Simulation summary

When TiCr2/CdSe(10-10) is calculated with r²SCAN with HSE06 band edges (remark: this method failed its lab check), the electron barrier is -0.16 eV and the hole barrier is 1.58 eV.